First-principles data

LAK + Boltzmann transport with a constant relaxation time predicts that Y₂AlGe₃ (Pnma) (after r2SCAN structural relaxation, unit cell with b < a < c) (remark: the same calculation in r2SCAN missed its lab check on Hall coefficients for a constant mean free path; a component's sign depends on the scattering that is assumed; so anisotropic that a polycrystal's value can lie far from the mean) has an ordinary low-field Hall coefficient R_H for B ∥ a at 295 K (negative for electrons) of -5.56 ×10⁻¹⁰ m³/C, a weak-field ordinary Hall coefficient at 295 K with the magnetic field along the b axis of -0.687 ×10⁻¹⁰ m³/C, a low-field ordinary R_H (295 K, H ∥ c) of 5.37 ×10⁻¹⁰ m³/C and an orientation-averaged normal Hall coefficient at 295 K (low field, negative for n-type conduction) of -0.293 ×10⁻¹⁰ m³/C.
HSE06 on r²SCAN+rVV10 geometries predicts that a free-standing (001) film of 6 cation layers cut from tetragonal (P42/nmc) Hf0.5Zr0.5O2 (indexed on a 3.6 × 3.6 × 5.2 Å cell, Hf and Zr in alternate planes, in-plane lattice relaxed, with areas as cut, bare) (remark: not checked against measurements; the film left that phase as it relaxed, and what it became depends on the search) has a surface excess energy per unit area relative to the parent crystal, averaged over both sides of 0.806 J/m², a relative energy ΔE referenced to monoclinic P21/c bulk of 339.3 meV per cation and an absolute electrostatic potential energy difference between the vacuum regions on either side of the slab of 0.00 eV.
r²SCAN ΔSCF on r²SCAN+rVV10 geometries predicts that a Hf atom (in Cl2Hf; bonded to 2 Cl, and to 2 O of the surface) of the adsorbed product of the step O-H* + O-HfCl3* → (O)2HfCl2* + HCl (earlier: HfCl4 binds at O-H and loses Cl as HCl) on Si(100)-(2×1) with one OH and one H coadsorbed on each dimer in a non-alternating arrangement along the row (coverage = 0.85/nm2) (remark: not checked against measurements; the product may have lower forms; less sure, as electrons probably drifted into a level that the hole pulls down; less sure for a transition metal in a compound) has a ΔE_B(Hf 4f7/2) relative to Hf bound to 4 Cl in HfCl₄(g) of -2.75 eV and a screening contribution to the Hf 4f7/2 binding energy shift with respect to Hf bound to 4 Cl atoms in gaseous HfCl₄ of -1.44 eV.
PBEsol on HSE06 geometries predicts that interstitial Ti in wurtzite GaN (P63mc) (charge +2, spin 1, about C3v symmetry, nucleus: Ti with 6 N at 2.12 to 2.34 Å and 6 Ga at 2.34 to 2.65 Å, part of the defect and with the most spin) has a N↑ − N↓ in the atom's Voronoi cell of 1.299 electrons.
r²SCAN gives an extra O atom in amorphous WSi2 (mean over cells) (remark: not checked against measurements; the glass itself settled at a site, which makes this unsure; a learned potential made the glass) a zero-point correction to the solution energy at the most stable site (from triplet O2 gas) of 0.04 eV and a zero-point correction to the activation energy of diffusion of -0.03 eV.
HSE predicts that a defect pair of a Si dopant on an Al site and an interstitial H atom (Si_Al–Hᵢ) in α-aluminum oxide (R3̄c) (charge -1, spin 1/2, about C3 symmetry, nucleus: Si with 1 H at 1.41 Å and 3 O at 1.80 Å, part of the defect and with the most spin) (remark: the isotropic part lacks core polarization) has a ²⁹Si isotropic hyperfine coupling constant of -2164 MHz and a ²⁹Si anisotropic hyperfine parameter b (with A∥ = a + 2b) of -53.6 MHz.
ωB97M-V//r²SCAN+rVV10 predicts that pyridine adsorbed on amorphous InGaZnO4 with 6.9 OH per nm² (coverage 0.86 per nm², intact) (remark: not checked against measurements; one small patch, and a learned potential made the glass; the surface is metastable, as it has a lower form; a bond of the surface opens) has an energy of adsorption, negative when adsorption is favorable of -1.08 eV.
r²SCAN+rVV10//rev-vdW-DF2 gives CHCHO* dissociation to C₂H₂* + O* at the (111) surface of rhodium (remark: the same calculation in rev-vdW-DF2 missed its lab check; the slab's lower magnetic state isn't used) an E_TS − E_IS, with the adsorbed reactant as initial state of 1.30 eV.
RPBE//rev-vdW-DF2 gives the reaction Mo((CH3)3CN)2(N(CH3)2)* → Mo((CH3)3CN)(N(CH3)2)* + (CH3)3CN* on Mo/N-terminated β-Mo2N(001) (remark: this method puts whole depositions too far uphill; the program warned about an electronic state) an energy change of the surface reaction, each species adsorbed on its own of -0.09 eV.
RPBE on rescaled r²SCAN geometries (VASP) gives H interstitial at the (111) ISF in aluminum (Fm3̄m) (remark: not checked against measurements) a segregation energy at the lowest-energy site in the fault (negative = bound) of -0.030 eV and a segregation energy at the lowest-energy site near the fault (negative = bound) of -0.030 eV.
r²SCAN-D4//ωB97X-D3(BJ) predicts that the gas-phase dissociative electron attachment e⁻ + TeH(SMe) → Te(SMe)⁻ + H (remark: not checked against measurements) has a reaction threshold energy from thermochemistry at 0 K of 0.62 eV.
r²SCAN-D4//ωB97X-D3(BJ) gives the gas-phase conversion of Al(CH₃)₃ to Al(HCOO)(CH₃)₂ via protonolysis by HCOOH with release of CH₄ a Δ_rH(298 K) of -219.2 kJ/mol.
PBE0-D3(BJ) predicts that the gas-phase reaction BiH2(NEtMe) → BiH2(NHMe) + C2H4 (remark: not checked against measurements) has an enthalpy of activation at 298 K (one step) of 236.0 kJ/mol and a one-step entropy change on activation at 298 K and 1 bar of 0 J/(mol K).
ωB97M-V//ωB97X-D3(BJ) gives the gas-phase dissociation WO2(OMe)⁻ → WO(OMe)⁻ + O (remark: not checked against measurements; a ground state's spin is unsure) an energy change on dissociation at 0 K of 7.72 eV.
transition-state theory on r²SCAN+rVV10 predicts that the reaction PhCOOH → C7H5O2* + H* (by O-H scission; PhCOOH = benzoic acid) on bare Mo(110) (1.12 nm² cell, gas at 10 Pa) (remark: this method missed its lab check on sticking probabilities) has an Arrhenius activation energy E_a with the adsorbed state as initial state, T = 250 °C of 0.50 eV, a log10 of the attempt frequency for reaction from the adsorbed state in s⁻¹ at 250 °C of 12.9, a log10 of the first-order rate constant for reaction of the adsorbed species, in s⁻¹, at 250 °C of 8.1, a log10(k_−1/s⁻¹) for the reverse step at 250 °C of -1.8 and a log10 of the reaction probability per impingement at T = 250 °C of 0.0.
HSE gives Ba3Ge5 (Cmcm) (r2SCAN structure, axes b < a < c) a Sharvin conductance per unit area through the (001) plane of 0.213 ×10¹⁵ S/m², a Sharvin conductance per unit area through the (100) plane of 0.184 ×10¹⁵ S/m², a Sharvin conductance per unit area through the (010) plane of 0.184 ×10¹⁵ S/m², a Sharvin conductance per unit area through the (110) plane of 0.200 ×10¹⁵ S/m², a Sharvin conductance per unit area through the (101) plane of 0.210 ×10¹⁵ S/m² and a Sharvin conductance per unit area through the (011) plane of 0.210 ×10¹⁵ S/m².
TASK gives the •C≡Si3 defect near the interface of SiO₂ on polar-face 4H-SiC in model 3 (0.9 Å from the SiO₂/4H-SiC(0001̄) C-face interface (interface 2), on the 4H-SiC side) (remark: one site in one model; shallow levels aren't counted) a q(E_F = E_VBM), 4H-SiC of 0.00 e and a thermodynamically stable charge state with the Fermi level at the 4H-SiC CBM of -1 e.
CCSD(T)//ωB97X-D3(BJ) gives dissociative electron capture by gaseous CH₂FCN to form atomic nitrogen and CH₂FC⁻ (a loose cluster of fragments) (parent molecule: fluoroacetonitrile) (remark: not checked against measurements) a reaction threshold energy from thermochemistry at 0 K of 4.21 eV.
DD-PBE0 gives an interstitial H2 molecule in amorphous In-Zn oxide (In:Zn = 2:1) (Fermi level at the conduction band minimum, against H2 gas) (remark: a learned potential made the glass; not checked against measurements) a standard deviation over sites beside voids of the formation energy (charge 0, where H2 splits as it settles) of 0.24 eV and a SD of ΔE_f over void-adjacent sites (q = 0, no H₂ dissociation) of 0.06 eV.
PBEsol at r²SCAN's lattice predicts that a C dopant on a Si site (CSi) in beta-silicon nitride (charge state 0, Cs symmetry) has a mean C–N distance (defect C to 4 N neighbours) of 1.526 angstrom.
HSE predicts that a Nb dopant on a Hf site (NbHf) in monoclinic hafnia (P2₁/c) (defect charge of +1) has a 5th shortest Nb–O interatomic distance of 2.07 angstrom, a spring constant along the line from niobium to the 5th closest oxygen atom of 4.0 eV/Å², a 6th shortest Nb–O interatomic distance of 2.18 angstrom, a spring constant along the line from niobium to the 6th closest oxygen atom of 0.8 eV/Å², a 7th shortest Nb–O interatomic distance of 2.23 angstrom and a spring constant along the line from niobium to the 7th closest oxygen atom of -2.2 eV/Å².
ωB97M-V//PBE0-D3(BJ) gives the gas-phase reaction HfCl4 + H2S → HfCl3(SH) + HCl (remark: not checked against measurements) a ΔH_rxn at 298 K of 66.8 kJ/mol, a reaction Gibbs energy, Δ_rG, at T = 298 K and p = 1 bar of 61 kJ/mol, a reaction Gibbs energy, Δ_rG, at T = 500 K and p = 1 bar of 58 kJ/mol and a reaction Gibbs energy, Δ_rG, at T = 700 K and p = 1 bar of 54 kJ/mol.
HSE gives a defect pair of a B dopant on a Si site and a C dopant on a Si site (BSi–CSi) in alpha-quartz silica (lowest formation energy configuration for each q) (remark: the pair may not be bound; its two charges lie on unlike sites or axes; not checked against measurements) a (0/-) thermodynamic transition level above the valence band edge of 3.35 eV, a shift per unit pressure of the (0/-1) defect level measured from the valence band edge, E_T − E_V of -274 meV/GPa and a ∂(E_CBM − ε(0/-1))/∂P of 379 meV/GPa.
rev-vdW-DF2 gives BN(CH₃)₂* on W(110) a d_min(B–W), adsorbate B to surface W of 2.12 angstrom, a d_min(N–W), adsorbate N to surface W of 2.40 angstrom, a B–N bond distance in the adsorbate of 1.46 angstrom and a N–C bond distance in the adsorbate of 1.48 angstrom.